Computed values

formula & symmetry & system & experimental value & functional & remark & result \\
\hline
4H-Cu & P63/mmc & - & - & r²SCAN+rVV10 & - & near-Fermi-level density of states (DOS, window half-width ≈ 0.2 eV) 0.297 states/eV per atom; mean carrier speed at the Fermi energy 10.68 10⁵ m/s \\
Nb$_4$Ti & R$\bar{3}$m, No. 166 & - & - & DFT-r2SCAN & - & near-Fermi-level density of states (DOS, window half-width ≈ 0.2 eV) 1.429 states/eV per atom; polarization-averaged intraband plasma energy 5.539 eV; ħω_p,ab 5.729 eV; Drude plasma frequency for light polarized along c 5.136 eV; (ρλ)_avg over directions 7.005 10⁻¹⁶ Ω m²; bulk resistivity × MFP, basal plane 6.631 10⁻¹⁶ Ω m² \\
Ti4IrAg & P4/mmm & - & - & DFT-HSE06 & - & near-Fermi-level density of states (DOS, window half-width ≈ 0.2 eV) 0.341 states/eV per atom; shear modulus (VRH average) 84.03 GPa; VRH-averaged elastic modulus E 212.3 GPa; elastic tensor component C$_{11}$ 304.1 GPa; elastic tensor component C$_{12}$ 69.90 GPa; elastic tensor component C$_{13}$ 111.1 GPa \\
Ga$_4$Mg$_2$Ca & I4/mmm, No. 139 & - & - & BEEF-vdW & - & near-Fermi-level density of states (DOS, window half-width ≈ 0.2 eV) 0.476 states/eV per atom \\
1T-TiSe2 & P-3m1 & - & - & DFT-r2SCAN & - & near-Fermi-level density of states (DOS, window half-width ≈ 0.2 eV) 0.225 states/eV per atom; mean carrier speed at the Fermi energy 3.226 10⁵ m/s \\
NiPt2Pd & P4/mmm & - & - & DFT-r2SCAN & - & near-Fermi-level density of states (DOS, window half-width ≈ 0.2 eV) 0.762 states/eV per atom; mean carrier speed at the Fermi energy 4.971 10⁵ m/s; spin polarisation of the electronic states near the Fermi level -37.75 %; maximum spin magnetic moment on a single atom 1.090 μ_B \\
ZrLaSi & P4/nmm, No. 129 & - & - & DFT-HSE06 & - & near-Fermi-level density of states (DOS, window half-width ≈ 0.2 eV) 1.039 states/eV per atom \\
Zn$_6$NbZr & P4/mmm, No. 123 & - & - & TPSS & - & near-Fermi-level density of states (DOS, window half-width ≈ 0.2 eV) 0.512 states/eV per atom \\
ZrTiGe & P4/nmm, No. 129 & same cell size and shape as TiVGe & - & HSE12 & doubtful: the average over energy may be far from the value at the Fermi level itself, and can even change the other way & near-Fermi-level density of states (DOS, window half-width ≈ 0.2 eV) 0.367 states/eV per atom \\
D022 InPd$_3$ & - & under biaxial strain of +2% in the (110) plane & - & r²SCAN+SOC & - & near-Fermi-level density of states (DOS, window half-width ≈ 0.2 eV) 0.404 states/eV per atom; mean carrier speed at the Fermi energy 6.607 10⁵ m/s; elastic strain energy 8.053 meV/atom; average in-plane normal stress (+ tensile, − compressive) 3.995 GPa \\
GaZn$_2$La$_3$ & P4/mmm, No. 123 & - & - & BLYP & - & near-Fermi-level density of states (DOS, window half-width ≈ 0.2 eV) 1.163 states/eV per atom \\
D03-ordered triiron aluminide & - & under biaxial strain of +3.6% in the (111) plane & unstrained Fe3Al (D03, Fm-3m): ordered moment = 2.14 μB (for Fe, the other Fe site, not Fe1) & DFT-PBEsol & - & near-Fermi-level density of states (DOS, window half-width ≈ 0.2 eV) 0.949 states/eV per atom; mean carrier speed at the Fermi energy 2.371 10⁵ m/s; spin polarisation of the electronic states near the Fermi level -49.84 %; maximum spin magnetic moment on a single atom 2.431 μ_B; elastic strain energy 37.58 meV/atom; average in-plane normal stress (+ tensile, − compressive) 13.87 GPa \\
MoTi$_3$Si$_2$ & Fmm2, No. 42 & +1% [010] uniaxial strain & - & DFT-r2SCAN & - & near-Fermi-level density of states (DOS, window half-width ≈ 0.2 eV) 0.737 states/eV per atom; elastic strain energy 1.435 meV/atom; stress along the uniaxial loading direction (positive for tension) 2.883 GPa \\
ordered Sn$_{0.5}$Ge$_{0.5}$ & P3m1, No. 156 & at p = 1.5 GPa & - & DFT-PBEsol & - & near-Fermi-level density of states (DOS, window half-width ≈ 0.2 eV) 0.150 states/eV per atom \\
HgSbP & Cm, No. 8 & -1.6% [010] uniaxial strain & - & r²SCAN-L & - & near-Fermi-level density of states (DOS, window half-width ≈ 0.2 eV) 0.046 states/eV per atom \\
Mo$_4$Nb$_2$TaTi & R$\bar{3}$m, No. 166 & same cell size and shape as TiTaW$_2$Mo$_4$ & - & DFT-PBEsol & - & near-Fermi-level density of states (DOS, window half-width ≈ 0.2 eV) 0.846 states/eV per atom \\